Computed values

1. Al<sub>4</sub>As<sub>5</sub>B (space group I-4): DFT-r2SCAN orientationally averaged effective hole mass (harmonic average) 0.252 m_e
2. H<sub>4</sub>KPd<sub>2</sub>Rb<sub>3</sub> (space group Amm2): DFT-r2SCAN orientationally averaged effective hole mass (harmonic average) 1.691 m_e, highest phonon frequency at q = 0 for the cell used in the calculation 1681 cm-1, alloy formation enthalpy from the I4/mmm parent compounds Rb<sub>2</sub>PdH<sub>2</sub> and K<sub>2</sub>PdH<sub>2</sub> 3.850 meV per atom
3. Ag<sub>2</sub>Se<sub>2</sub>Sr (space group I4/mmm): BLYP (remark: doubtful) orientationally averaged effective hole mass (harmonic average) 0.832 m_e
4. Li<sub>2</sub>NaO<sub>4</sub>Ta (space group C2/m): BLYP (remark: doubtful) orientationally averaged effective hole mass (harmonic average) 1.273 m_e
5. LaS<sub>4</sub>Tl<sub>2</sub>Y (space group P2/m): LAK orientationally averaged effective hole mass (harmonic average) 0.424 m_e
6. Ba<sub>2</sub>BiNbO<sub>6</sub> (space group C2/m): DFT (LDA) (remark: doubtful) orientationally averaged effective hole mass (harmonic average) 0.405 m_e
7. K<sub>5</sub>PS (space group P4/mmm): DFT-PBEsol (remark: doubtful) orientationally averaged effective hole mass (harmonic average) 0.593 m_e
8. LuO<sub>8</sub>ScTa<sub>2</sub> (space group C2): DFT-r2SCAN orientationally averaged effective hole mass (harmonic average) 2.151 m_e
9. Mg<sub>2</sub>STe<sub>4</sub>Zn<sub>3</sub> (space group R3m): DFT-r2SCAN orientationally averaged effective hole mass (harmonic average) 0.321 m_e
10. In<sub>6</sub>S<sub>5</sub>Te (space group Cm): PBEsol+D3(BJ) orientationally averaged effective hole mass (harmonic average) 0.203 m_e, alloy formation enthalpy from the R-3m parent compounds InTe and InS 13.63 meV per atom
11. MgO<sub>6</sub>Ta<sub>2</sub> (space group Amm2): PBEsol+U (remark: doubtful) orientationally averaged effective hole mass (harmonic average) 3.127 m_e
12. AgIrS<sub>2</sub> (space group R-3m): DFT-r2SCAN orientationally averaged effective hole mass (harmonic average) 0.668 m_e
13. Cl<sub>4</sub>I<sub>2</sub>Na<sub>2</sub>Te (space group I4/m): DFT-HSE06 (remark: doubtful) orientationally averaged effective hole mass (harmonic average) 0.199 m_e
14. MgP<sub>4</sub>Si<sub>2</sub>Zn (space group I-4): DFT-r2SCAN orientationally averaged effective hole mass (harmonic average) 0.333 m_e, alloy formation enthalpy from the I-42d parent compounds MgSiP<sub>2</sub> and ZnSiP<sub>2</sub> 16.05 meV per atom
15. RaS<sub>2</sub> (space group C2/c): TASK (remark: doubtful) orientationally averaged effective hole mass (harmonic average) 2.022 m_e
16. Mg<sub>3</sub>SSe<sub>2</sub>Te<sub>3</sub>Zn<sub>3</sub> (space group Pm): DFT-PBEsol orientationally averaged effective hole mass (harmonic average) 0.354 m_e, arithmetic mean of the Voigt and Reuss shear moduli 18.29 GPa, modulus of elasticity (Hill average) 48.81 GPa, highest phonon frequency at q = 0 for the cell used in the calculation 318.9 cm-1, alloy formation enthalpy from the Pm parent compounds Zn<sub>6</sub>SSe<sub>2</sub>Te<sub>3</sub> and Mg<sub>6</sub>SSe<sub>2</sub>Te<sub>3</sub> 15.58 meV per atom, VRH Poisson's ratio 0.334
17. Al<sub>2</sub>MgO<sub>6</sub>Zn<sub>2</sub> (space group R3m): DFT-PBEsol orientationally averaged effective hole mass (harmonic average) 1.116 m_e, arithmetic mean of the Voigt and Reuss shear moduli 55.37 GPa, modulus of elasticity (Hill average) 149.9 GPa, second-order elastic constant C<sub>11</sub> 246.1 GPa, second-order elastic constant C<sub>12</sub> 152.4 GPa
18. CMgN<sub>2</sub> (space group R-3m), at 12 GPa: GLLB-SC (remark: doubtful: the differences between the cells may be largely numerical noise or rounding) orientationally averaged effective hole mass (harmonic average) 1.039 m_e
19. GeHfO<sub>8</sub>Si<sub>2</sub> (space group Cmm2): vdW-DF-cx orientationally averaged effective hole mass (harmonic average) 1.696 m_e
20. GdMoN3 (space group Cmcm): DFT-r2SCAN (remark: doubtful) orientationally averaged effective hole mass (harmonic average) 0.778 m_e
21. MgSSeTe<sub>2</sub>Zn<sub>3</sub> (space group Amm2): DFT-HSE06 orientationally averaged effective hole mass (harmonic average) 0.317 m_e, arithmetic mean of the Voigt and Reuss shear moduli 23.35 GPa, modulus of elasticity (Hill average) 61.01 GPa, highest phonon frequency at q = 0 for the cell used in the calculation 337.5 cm-1, alloy formation enthalpy from the Amm2 parent compounds MgZn<sub>3</sub>S<sub>3</sub>Se and MgZn<sub>3</sub>Te<sub>3</sub>Se 0.177 meV per atom, VRH Poisson's ratio 0.307
22. GeS<sub>2</sub>Se<sub>2</sub>Si (space group C2): DFT-PBEsol orientationally averaged effective hole mass (harmonic average) 1.061 m_e, arithmetic mean of the Voigt and Reuss shear moduli 14.84 GPa, modulus of elasticity (Hill average) 36.39 GPa, VRH Poisson's ratio 0.226, polycrystalline longitudinal sound velocity 3.383 km s⁻¹
23. Hg<sub>2</sub>MgTe<sub>3</sub> (space group Cmc2<sub>1</sub>): DFT-PBEsol orientationally averaged effective hole mass (harmonic average) 0.109 m_e, arithmetic mean of the Voigt and Reuss shear moduli 12.46 GPa, modulus of elasticity (Hill average) 33.82 GPa, VRH Poisson's ratio 0.357, polycrystalline longitudinal sound velocity 2.920 km s⁻¹
24. Ag<sub>2</sub>S<sub>3</sub>Si (space group Cmc2<sub>1</sub>): r2SCAN+D3(BJ)-ATM orientationally averaged effective hole mass (harmonic average) 1.033 m_e
25. IrNaS<sub>2</sub> (space group P-3m1): TASK orientationally averaged effective hole mass (harmonic average) 0.885 m_e
26. Cl<sub>4</sub>KMgRb (space group I4mm): optB88-vdW orientationally averaged effective hole mass (harmonic average) 2.296 m_e
27. CsYBiH (space group P3m1): DFT-PBEsol (remark: doubtful) orientationally averaged effective hole mass (harmonic average) 1.133 m_e
28. K<sub>3</sub>La<sub>3</sub>S<sub>3</sub>Se<sub>2</sub>Te (space group Cm): DFT (LDA) orientationally averaged effective hole mass (harmonic average) 0.626 m_e
29. Ga<sub>2</sub>LuN<sub>5</sub>Sc<sub>2</sub> (space group R-3m): r2SCAN+D3(BJ) orientationally averaged effective hole mass (harmonic average) 0.633 m_e
30. Sb<sub>4</sub>SnTe<sub>7</sub> (space group P-3m1): r2SCAN+rVV10 (remark: doubtful: the gap is so narrow that the bands may be inverted) orientationally averaged effective hole mass (harmonic average) 0.069 m_e
31. BaBr<sub>2</sub>H<sub>6</sub>Sr<sub>3</sub> (space group Cm): optPBE-vdW orientationally averaged effective hole mass (harmonic average) 0.392 m_e, alloy formation enthalpy from the P-3m1 parent compounds Ba<sub>2</sub>H<sub>3</sub>Br and Sr<sub>2</sub>H<sub>3</sub>Br 6.863 meV per atom
32. ClO<sub>2</sub>SbSr (space group Cmcm): GAM orientationally averaged effective hole mass (harmonic average) 2.776 m_e, arithmetic mean of the Voigt and Reuss shear moduli 17.55 GPa, modulus of elasticity (Hill average) 46.40 GPa, VRH Poisson's ratio 0.322, polycrystalline longitudinal sound velocity 3.820 km s⁻¹, v<sub>t</sub> (polycrystal) 1.957 km s⁻¹